Simulation summary

According to r2SCAN+rVV10 with HSE06 band edges, InSb(110) (F4̄3m)/MgAl₂O₄(110) (Fd3̄m) has a valence band offset (InSb relative to MgAl₂O₄) of 3.47 eV and a conduction band offset (InSb relative to MgAl₂O₄) of -3.71 eV.
According to r2SCAN meta-GGA, crystalline TaZr in contact with amorphous HfO₂, with 4.5 interfacial O atoms per nm² (remark: a learned potential made the glass) has a separated-electrode WF of 4.325 eV and a work of separation W_sep without relaxation of 3.581 J/m².
At the HSE06 + SOC level, the interface of InₓAl₁₋ₓP (x = 0.625) with InₓGa₁₋ₓAs (x = 0.125), strained to In₀.₁₂₅Al₀.₈₇₅As (001) shows a conduction band offset (In₀.₁₂₅Ga₀.₈₇₅As relative to In₀.₆₂₅Al₀.₃₇₅P) of -0.562 eV, a valence band offset (In₀.₆₂₅Al₀.₃₇₅P relative to In₀.₁₂₅Ga₀.₈₇₅As) of -0.661 eV, a computed energy gap of In₀.₆₂₅Al₀.₃₇₅P of 2.245 eV and a computed energy gap of In₀.₁₂₅Ga₀.₈₇₅As of 1.023 eV.
According to r2SCAN meta-GGA, Ir₂Si/Ge(100) has an interfacial energy γ of 0.58 J/m².
According to r2SCAN+rVV10, the NbGa₃(001) (I4/mmm)/TiO₂(112) (I4₁/amd) interface has a shortest nearest-neighbour distance across the interface of 2.07 Å and an interface dipole Δ of -0.99 eV.
According to r2SCAN+rVV10, the TaN(101̄0) (P6̄m2)/SrBiO₃(010) (P2₁/c) interface (remark: this method failed a lab check: work of separation) has an interface separation energy of 2.10 J/m².
At the r2SCAN+rVV10 level, the BN(110) (F4̄3m)/IrO₂(100) (P4₂/mnm) interface (remark: this method missed its lab check) shows an out-of-plane static dielectric constant of the film material (bulk value) of 6.94 and a clamped-ion bulk permittivity of the film material in the film thickness direction of 4.47.
At the r2SCAN with hybrid band edges level, amorphous Hf₀.₇Nd₀.₃O₁.₈₅ in contact with 4H-SiC (remark: a learned potential made the glass; this method failed a lab check: barrier for electrons; 4f levels left out) shows a conduction band offset (Hf₀.₇Nd₀.₃O₁.₈₅ relative to 4H-SiC) of 0.496 eV.